DFT results

According to DFT (r2SCAN), tetragonal Ca-Tl-Pb compound Ca4TlPb3 [P4/mmm, No. 123] has an EFG Vzz (Tl) of 13.2 ×10²¹ V/m² and a Tl quadrupolar asymmetry parameter ηQ of 0.00. At the DFT (r2SCAN) level, hexagonal Ti10Ge3Sb3 [P-62m, No. 189] shows an EFG Vzz (Ge) of 8.63 ×10²¹ V/m², a Ge quadrupolar asymmetry parameter ηQ of 0.73, a magnitude of e²qQ/h at the Ge site of 40.9 MHz, a highest Ge NQR frequency of 6.51 MHz, an EFG Vzz (Sb) of -11.9 ×10²¹ V/m² and a Sb quadrupolar asymmetry parameter ηQ of 0.84. According to DFT (r2SCAN), AgMnS2 [P63/mmc] has an EFG Vzz (Ag) of -19.8 ×10²¹ V/m², an Ag quadrupolar asymmetry parameter ηQ of 0.00, an EFG Vzz (Mn) of 0.42 ×10²¹ V/m², a Mn quadrupolar asymmetry parameter ηQ of 0.00, a magnitude of e²qQ/h at the Mn site of 3.34 MHz and a highest Mn NQR frequency of 1.00 MHz. According to DFT (r2SCAN), tetragonal Rb3Cd2F7 (rubidium cadmium fluoride) [I4/mmm, No. 139] has an EFG Vzz (Cd) of -1.79 ×10²¹ V/m² and a Cd quadrupolar asymmetry parameter ηQ of 0.00.